DFT results

Compound	Space group	Method	Result
Cs3KPo2	P-4m2	r2SCAN+rVV10 shifted to the HSE06 gap	ordinary refractive index at 589 nm 2.16; refractive index along the c axis at 589 nm 2.17
GaAlS₃	Cc, No. 9	r2SCAN shifted to the HSE06 gap	refractive index for 589 nm light polarised at an angle of 16° to the a-axis 2.31; real part of the refractive index for E ∥ b at 589 nm 2.33; refractive index at 589 nm at 47° to the c axis 2.34